Relaxed structures from a DFT study of B on Ga's site at the Ga core of the perfect 60° dislocation in GaAs (F-43m)

They can include metastable forms and reference structures, such as a clean host or a free molecule. Learned potentials proposed many of the starting structures, and made any amorphous part.

The defect in the dipole's cell (As288BGa287, charge -2), relaxed in r2SCAN:
576
Lattice="18.9511 -19.7375 -0.8986 22.6495 19.7375 0.508 0 0 16.0337" pbc="T T T"
As 24.791 -0.431 -0.177
Ga 27.03 0.439 -0.181
As 23.019 -3.706 0.021
Ga 18.337 -2.882 0.002
Ga 25.324 -2.852 0.028
Ga 23.18 -6.164 0.143
As 16.1 -3.759 0.085
As 20.638 -16.858 0.199
Ga 23.017 -16.022 0.199
As 23.186 -13.552 0.23
Ga 25.551 -12.753 0.249
As 25.609 -10.259 0.229
Ga 20.921 -9.451 0.219
As 20.873 -6.992 0.162
As 27.968 -6.889 0.207
Ga 16.261 -6.202 0.219
As 30.372 -3.39 0.193
Ga 16.099 -16.047 0.254
As 16.265 -13.591 0.315
Ga 18.566 -12.746 0.257
As 18.617 -10.289 0.26
Ga 27.955 -9.41 0.272
Ga 30.312 -5.941 0.278
Ga 14.052 -9.499 0.377
As 14.006 -7.072 0.383
Ga 11.645 -3.025 0.409
As 11.138 -0.65 0.381
As 11.769 -10.315 0.5
Ga 32.935 -2.7 0.456
Ga 9.472 -6.379 0.612
As 40.423 -0.434 0.649
As 33.584 -0.315 0.649
As 7.16 -7.061 0.715
As 9.471 -3.994 0.736
Ga 35.937 0.418 0.672
As 36.447 2.853 0.814
Ga 5.171 -2.858 0.867
Ga 34.407 7.009 0.945
Ga 1.191 0.441 1.036
Ga 32.087 3.91 0.984
As 32.095 6.312 1.039
As 5.709 -0.439 1.064
Ga 8.135 0.331 1.062
As 8.82 2.747 1.134
As 29.855 3.001 1.218
Ga 27.572 7.044 1.234
Ga 29.811 10.264 1.153
B 30.165 0.95 1.334
Ga 11.357 3.457 1.266
As 11.313 6.011 1.251
Ga 13.651 6.934 1.33
As 13.656 9.456 1.276
As 27.523 9.474 1.254
Ga 16.004 10.28 1.346
As 16.065 12.765 1.344
Ga 25.333 13.588 1.335
Ga 25.463 3.733 1.418
As 18.405 6.152 1.415
As 25.311 6.182 1.362
Ga 20.714 6.981 1.412
As 20.67 9.444 1.377
Ga 22.976 10.28 1.352
As 23.028 12.738 1.373
Ga 18.425 13.562 1.387
As 18.621 16.024 1.442
As 25.504 16.042 1.41
As 14.448 -0.544 1.55
As 16.252 2.836 1.472
As 23.216 2.863 1.528
Ga 18.558 3.686 1.506
Ga 20.992 16.866 1.453
Ga 16.678 0.386 1.677
As 21.357 -0.439 1.778
As 28.476 -0.131 1.824
Ga 23.614 0.422 1.781
As 19.52 -3.718 2.028
Ga 21.798 -2.879 1.994
As 26.653 -3.569 2.066
Ga 14.933 -2.932 2.071
Ga 29.003 -2.594 2.103
As 17.189 -16.885 2.244
Ga 19.523 -16.023 2.211
Ga 22.035 -12.724 2.234
As 22.098 -10.255 2.224
Ga 24.431 -9.425 2.222
As 17.415 -7.021 2.224
As 24.411 -6.943 2.16
Ga 19.694 -6.173 2.157
Ga 26.742 -6.065 2.183
As 19.705 -13.562 2.253
Ga 15.146 -12.756 2.329
As 29.118 -10.303 2.293
Ga 17.468 -9.471 2.268
As 31.479 -6.868 2.307
As 15.184 -10.315 2.365
Ga 12.867 -6.274 2.404
Ga 33.859 -6.1 2.443
As 12.751 -3.859 2.392
Ga 32.079 0.718 2.352
Ga 10.631 -9.536 2.528
As 34.011 -3.625 2.492
As 10.611 -7.134 2.588
Ga 36.441 -2.859 2.552
Ga 6.076 -6.214 2.744
As 36.975 -0.433 2.676
Ga 39.346 0.416 2.67
As 6.161 -3.78 2.845
Ga 8.464 -3.098 2.783
Ga 35.372 3.736 2.821
As 33.091 2.966 2.938
As 35.504 6.171 2.923
As 2.271 -0.414 3.033
As 9.052 -0.729 3.088
Ga 4.647 0.437 3.066
As 5.201 2.867 3.098
Ga 7.649 3.626 3.132
Ga 30.984 7.091 3.075
As 30.96 9.499 3.135
Ga 28.755 3.874 3.205
As 7.757 6.12 3.158
As 28.708 6.29 3.234
Ga 10.137 6.904 3.233
As 12.668 2.709 3.311
As 24.114 9.453 3.348
Ga 12.488 10.341 3.258
Ga 26.399 10.294 3.273
As 26.428 12.734 3.319
Ga 13.15 0.236 3.433
Ga 14.99 3.64 3.432
As 14.878 6.128 3.359
As 21.883 6.16 3.423
Ga 17.209 6.969 3.404
Ga 24.166 7.001 3.369
As 17.18 9.446 3.361
Ga 19.511 10.265 3.38
As 19.573 12.73 3.389
Ga 21.902 13.564 3.386
As 22.099 16.023 3.445
Ga 24.433 16.889 3.429
As 19.769 2.859 3.538
As 26.573 2.934 3.463
Ga 22.048 3.703 3.513
As 17.898 -0.445 3.734
Ga 20.159 0.41 3.739
Ga 27.114 0.533 3.74
As 24.872 -0.403 3.804
As 23.03 -3.693 4.025
Ga 18.338 -2.881 4.011
Ga 25.338 -2.838 4.026
Ga 23.187 -6.156 4.147
As 16.101 -3.757 4.094
As 20.639 -16.859 4.205
Ga 16.078 -16.049 4.249
Ga 23.018 -16.022 4.206
As 23.186 -13.553 4.237
As 25.607 -10.262 4.236
Ga 20.922 -9.448 4.224
As 20.878 -6.986 4.168
As 27.961 -6.895 4.211
Ga 16.264 -6.199 4.228
As 30.335 -3.402 4.185
As 16.256 -13.591 4.318
Ga 25.55 -12.754 4.255
Ga 18.561 -12.746 4.261
As 18.617 -10.288 4.267
Ga 27.953 -9.415 4.275
Ga 30.301 -5.951 4.273
Ga 14.059 -9.493 4.384
As 14.009 -7.067 4.391
Ga 11.647 -3.024 4.418
As 11.14 -0.649 4.391
As 11.777 -10.305 4.508
Ga 32.852 -2.664 4.466
As 33.265 -0.212 4.482
Ga 9.474 -6.377 4.621
Ga 35.749 0.444 4.606
As 7.163 -7.058 4.725
As 9.473 -3.992 4.745
As 40.434 -0.44 4.655
As 36.411 2.853 4.807
Ga 5.173 -2.859 4.875
Ga 1.198 0.441 5.045
Ga 32.121 3.931 4.968
Ga 34.426 7.022 4.951
As 5.712 -0.44 5.071
Ga 8.136 0.33 5.069
As 8.82 2.747 5.142
As 32.119 6.329 5.054
As 29.878 3.119 5.205
Ga 29.815 10.268 5.164
Ga 11.356 3.458 5.274
As 11.313 6.011 5.258
Ga 13.651 6.934 5.338
Ga 27.565 7.067 5.254
As 13.656 9.456 5.283
As 27.522 9.49 5.268
As 16.067 12.765 5.349
Ga 25.336 13.583 5.34
As 18.407 6.152 5.424
As 25.31 6.193 5.38
Ga 20.717 6.98 5.423
As 20.672 9.442 5.385
Ga 16.004 10.28 5.354
Ga 22.979 10.278 5.36
As 23.031 12.735 5.381
Ga 18.427 13.561 5.395
As 18.623 16.022 5.447
As 25.507 16.037 5.416
As 16.256 2.837 5.482
As 23.208 2.864 5.543
Ga 18.563 3.686 5.516
Ga 25.442 3.748 5.459
Ga 20.994 16.861 5.459
As 14.45 -0.542 5.561
Ga 16.68 0.388 5.691
As 21.384 -0.434 5.778
As 28.262 -0.348 5.84
Ga 23.65 0.426 5.765
As 19.527 -3.712 6.036
Ga 21.806 -2.875 6.001
As 26.613 -3.641 6.078
Ga 14.934 -2.931 6.08
Ga 28.964 -2.748 6.136
Ga 30.249 0.919 6.125
As 17.174 -16.886 6.239
Ga 19.514 -16.026 6.211
Ga 22.028 -12.731 6.24
As 22.089 -10.265 6.231
Ga 24.42 -9.442 6.23
As 17.421 -7.014 6.231
As 24.391 -6.967 6.169
Ga 19.7 -6.168 6.165
Ga 26.719 -6.117 6.195
As 19.697 -13.565 6.258
Ga 15.166 -12.739 6.341
As 29.117 -10.302 6.299
Ga 17.477 -9.462 6.277
As 31.475 -6.865 6.309
As 15.194 -10.301 6.374
Ga 12.869 -6.272 6.413
Ga 33.854 -6.094 6.437
As 12.752 -3.857 6.402
Ga 10.635 -9.533 6.537
As 34.009 -3.61 6.462
Ga 36.439 -2.848 6.546
As 10.613 -7.131 6.598
As 36.9 -0.41 6.601
Ga 39.303 0.419 6.635
Ga 32.571 0.708 6.702
Ga 6.077 -6.214 6.754
Ga 8.464 -3.098 6.792
Ga 35.436 3.774 6.843
As 6.162 -3.78 6.854
As 35.527 6.201 6.937
As 2.279 -0.417 7.038
As 33.151 3.072 6.961
As 9.05 -0.728 7.097
Ga 4.652 0.437 7.073
As 5.202 2.867 7.106
Ga 7.65 3.626 7.14
Ga 30.994 7.095 7.088
As 30.964 9.503 7.146
Ga 28.765 3.909 7.234
As 7.757 6.12 7.166
Ga 10.137 6.905 7.24
As 12.667 2.709 7.319
As 28.709 6.316 7.251
Ga 12.487 10.342 7.264
Ga 26.398 10.3 7.29
As 26.428 12.739 7.331
Ga 13.147 0.236 7.441
Ga 14.989 3.641 7.439
As 14.877 6.128 7.367
As 21.886 6.158 7.436
Ga 17.208 6.968 7.412
Ga 24.166 7.006 7.389
As 17.181 9.444 7.367
As 24.114 9.456 7.361
Ga 19.512 10.264 7.388
As 19.576 12.728 7.395
Ga 21.905 13.563 7.394
Ga 24.436 16.886 7.435
As 26.597 2.917 7.471
Ga 22.052 3.7 7.535
As 22.101 16.021 7.452
As 19.773 2.859 7.551
As 17.916 -0.441 7.742
Ga 20.185 0.413 7.747
As 24.834 -0.424 7.831
Ga 27.059 0.503 7.806
As 23.025 -3.7 8.037
Ga 18.343 -2.878 8.019
Ga 25.336 -2.86 8.046
As 16.105 -3.753 8.102
As 20.633 -16.859 8.207
Ga 23.014 -16.023 8.21
As 23.183 -13.555 8.244
As 25.605 -10.266 8.245
Ga 20.923 -9.449 8.234
As 20.875 -6.988 8.178
As 27.96 -6.906 8.224
Ga 16.268 -6.195 8.236
Ga 23.183 -6.162 8.159
As 30.344 -3.419 8.214
Ga 16.105 -16.044 8.264
As 16.266 -13.587 8.331
Ga 25.548 -12.758 8.263
Ga 18.568 -12.744 8.272
As 18.619 -10.286 8.277
Ga 27.952 -9.423 8.286
Ga 30.305 -5.969 8.289
Ga 14.063 -9.488 8.394
As 14.012 -7.063 8.4
Ga 11.647 -3.024 8.427
As 11.139 -0.648 8.4
As 11.782 -10.298 8.519
Ga 32.895 -2.733 8.478
Ga 9.475 -6.377 8.631
As 40.412 -0.431 8.63
As 7.163 -7.059 8.735
As 33.523 -0.319 8.667
Ga 35.918 0.433 8.664
As 9.472 -3.992 8.754
As 36.448 2.863 8.829
Ga 5.173 -2.859 8.883
Ga 1.186 0.441 9.035
Ga 32.126 3.946 9.013
Ga 34.432 7.03 8.966
As 5.711 -0.44 9.08
Ga 8.136 0.331 9.079
As 32.123 6.343 9.073
As 8.82 2.747 9.15
As 29.876 3.15 9.245
Ga 29.816 10.267 9.176
Ga 11.356 3.458 9.282
As 11.312 6.011 9.266
Ga 13.65 6.935 9.345
Ga 27.566 7.066 9.282
As 13.655 9.457 9.29
As 27.522 9.49 9.281
As 16.064 12.768 9.347
As 18.406 6.152 9.431
As 25.315 6.183 9.39
Ga 20.715 6.981 9.432
As 20.671 9.443 9.394
Ga 16.003 10.281 9.357
Ga 22.977 10.28 9.371
As 23.03 12.738 9.39
Ga 18.425 13.565 9.396
Ga 25.335 13.586 9.352
As 18.622 16.028 9.44
As 25.507 16.039 9.426
As 16.252 2.837 9.488
Ga 18.558 3.686 9.525
Ga 25.477 3.735 9.487
Ga 20.994 16.867 9.46
As 14.45 -0.542 9.566
As 23.23 2.862 9.558
Ga 16.681 0.387 9.693
As 21.395 -0.43 9.8
Ga 23.666 0.426 9.814
As 28.286 -0.336 9.881
As 19.527 -3.711 10.045
Ga 21.806 -2.874 10.015
As 26.618 -3.639 10.095
Ga 14.935 -2.93 10.088
Ga 30.28 0.935 10.129
Ga 19.527 -16.024 10.224
As 22.091 -10.264 10.241
Ga 24.422 -9.442 10.24
As 17.421 -7.013 10.241
As 24.393 -6.966 10.179
Ga 19.7 -6.167 10.175
Ga 26.721 -6.116 10.206
Ga 28.971 -2.744 10.162
As 17.195 -16.883 10.255
As 19.704 -13.563 10.269
Ga 22.033 -12.73 10.25
As 29.116 -10.307 10.31
Ga 17.478 -9.461 10.287
As 31.476 -6.874 10.326
Ga 15.169 -12.737 10.352
As 15.195 -10.3 10.384
Ga 12.87 -6.27 10.423
As 12.753 -3.856 10.41
Ga 10.637 -9.53 10.549
Ga 33.86 -6.121 10.45
As 34.028 -3.646 10.487
As 10.615 -7.129 10.608
Ga 36.462 -2.864 10.558
As 37.006 -0.438 10.648
Ga 39.368 0.417 10.659
Ga 32.601 0.725 10.714
Ga 6.075 -6.213 10.763
Ga 8.462 -3.098 10.801
As 6.16 -3.779 10.863
Ga 35.449 3.778 10.859
As 35.532 6.202 10.949
As 2.263 -0.411 11.039
As 33.168 3.081 10.988
As 9.05 -0.728 11.107
Ga 4.642 0.438 11.078
As 5.197 2.867 11.112
Ga 7.646 3.624 11.148
Ga 30.993 7.101 11.111
As 7.755 6.118 11.174
Ga 10.135 6.901 11.25
As 30.967 9.507 11.159
As 12.666 2.709 11.327
As 28.715 6.314 11.271
Ga 12.487 10.335 11.275
Ga 26.396 10.299 11.302
As 26.427 12.738 11.341
Ga 13.148 0.236 11.447
Ga 14.987 3.641 11.447
Ga 28.842 3.904 11.369
As 14.876 6.129 11.375
As 21.883 6.158 11.442
Ga 17.207 6.97 11.418
Ga 24.167 7.001 11.397
As 17.179 9.447 11.372
As 24.113 9.453 11.368
Ga 19.51 10.267 11.394
As 19.572 12.733 11.4
Ga 21.902 13.568 11.4
Ga 24.433 16.891 11.442
As 26.641 2.932 11.499
Ga 22.048 3.7 11.538
As 22.099 16.027 11.456
As 19.769 2.859 11.554
As 17.902 -0.445 11.746
Ga 20.165 0.411 11.751
As 24.905 -0.4 11.87
Ga 27.163 0.53 11.903
As 23.031 -3.692 12.046
Ga 18.338 -2.881 12.027
As 16.101 -3.758 12.11
Ga 25.343 -2.845 12.065
As 20.639 -16.858 12.222
Ga 23.017 -16.023 12.222
Ga 20.925 -9.447 12.244
As 20.878 -6.985 12.187
As 27.961 -6.905 12.235
Ga 16.263 -6.201 12.245
Ga 23.186 -6.156 12.168
As 30.34 -3.414 12.238
Ga 16.11 -16.044 12.277
As 16.269 -13.587 12.34
As 23.185 -13.555 12.254
Ga 25.549 -12.757 12.273
Ga 18.57 -12.743 12.282
As 18.621 -10.285 12.286
As 25.606 -10.266 12.254
Ga 27.953 -9.421 12.296
Ga 30.304 -5.961 12.301
Ga 14.054 -9.498 12.404
As 14.008 -7.071 12.409
Ga 11.646 -3.023 12.435
As 11.139 -0.647 12.407
As 11.772 -10.317 12.528
Ga 32.896 -2.745 12.483
Ga 9.473 -6.377 12.639
As 33.58 -0.348 12.623
As 7.161 -7.056 12.743
As 40.437 -0.435 12.662
Ga 35.954 0.43 12.663
As 9.472 -3.992 12.763
As 36.455 2.863 12.843
Ga 5.169 -2.857 12.892
Ga 32.036 3.878 13.031
Ga 34.411 7.004 12.978
As 5.704 -0.438 13.086
Ga 8.131 0.331 13.086
Ga 1.199 0.442 13.056
As 32.106 6.29 13.08
As 8.817 2.747 13.159
As 29.919 2.784 13.224
Ga 29.811 10.27 13.184
Ga 11.354 3.457 13.291
As 11.312 6.011 13.276
Ga 27.568 7.062 13.293
As 13.655 9.455 13.302
As 27.519 9.488 13.293
As 18.404 6.154 13.439
As 25.313 6.18 13.395
Ga 13.649 6.933 13.355
Ga 20.713 6.982 13.438
As 20.669 9.445 13.401
Ga 16.005 10.275 13.369
Ga 22.975 10.282 13.377
As 23.027 12.741 13.397
As 16.068 12.758 13.363
Ga 18.428 13.558 13.408
Ga 25.332 13.589 13.36
As 25.502 16.043 13.434
As 16.252 2.837 13.496
Ga 18.557 3.687 13.53
Ga 25.463 3.728 13.488
As 18.632 16.02 13.459
Ga 21.002 16.865 13.472
As 14.447 -0.544 13.575
As 23.215 2.863 13.558
Ga 16.677 0.386 13.702
As 21.371 -0.436 13.794
Ga 23.634 0.423 13.797
Ga 21.802 -2.877 14.021
As 28.42 -0.285 13.992
As 19.524 -3.715 14.053
As 26.616 -3.639 14.104
Ga 14.933 -2.933 14.096
Ga 19.525 -16.025 14.236
Ga 24.42 -9.442 14.247
As 17.42 -7.016 14.249
As 24.391 -6.968 14.188
Ga 19.698 -6.17 14.184
Ga 26.717 -6.111 14.214
Ga 28.954 -2.702 14.179
As 17.193 -16.885 14.269
As 19.703 -13.565 14.279
Ga 22.032 -12.731 14.259
As 22.09 -10.265 14.25
As 29.117 -10.302 14.321
Ga 17.476 -9.464 14.295
As 31.478 -6.867 14.336
Ga 15.166 -12.74 14.36
As 15.193 -10.304 14.392
Ga 12.866 -6.276 14.43
As 12.751 -3.861 14.418
Ga 33.862 -6.117 14.461
As 34.035 -3.643 14.495
Ga 10.628 -9.54 14.553
As 10.61 -7.138 14.614
Ga 36.462 -2.861 14.567
Ga 32.674 0.644 14.635
As 36.992 -0.434 14.675
Ga 39.357 0.415 14.676
Ga 6.074 -6.212 14.771
Ga 8.461 -3.097 14.809
As 6.159 -3.778 14.87
Ga 35.428 3.771 14.87
As 33.159 3.036 14.979
As 35.529 6.195 14.957
As 9.048 -0.728 15.114
As 2.269 -0.412 15.059
Ga 4.646 0.438 15.092
As 5.2 2.868 15.124
Ga 30.969 7.085 15.093
Ga 30.387 0.594 15.238
Ga 7.648 3.626 15.158
Ga 28.832 3.799 15.176
As 7.757 6.12 15.184
As 30.957 9.493 15.161
As 12.666 2.708 15.335
As 28.713 6.235 15.257
Ga 10.136 6.904 15.26
Ga 12.487 10.341 15.286
Ga 26.395 10.303 15.307
As 26.425 12.741 15.349
As 14.877 6.127 15.384
As 21.882 6.159 15.448
Ga 17.208 6.969 15.429
Ga 24.165 7.004 15.396
As 17.179 9.446 15.385
As 24.111 9.456 15.375
Ga 19.51 10.266 15.404
As 19.573 12.731 15.414
Ga 21.902 13.567 15.412
Ga 13.147 0.235 15.456
As 26.616 2.883 15.478
Ga 14.988 3.64 15.456
Ga 22.044 3.7 15.542
As 22.098 16.025 15.472
Ga 24.432 16.891 15.455
As 19.765 2.858 15.562
As 17.902 -0.446 15.755
Ga 20.166 0.411 15.757
